First-principles data

Crystal, Symmetry, Case, Functional, Calculated band gap Eg [eV]
Ir2BiAsS2, P21, -, DD-RSH-CAM, 1.49
CaCuAsF, P4/nmm, +1% uniaxial deformation along [100], HSE06, 0.00
SbIr7, Fm-3m, -, HSE06, 0.00
VW3Se8, Pmm2, "biaxial ε∥ = -1.5%, (010) plane", r2SCAN+D3(BJ), 0.00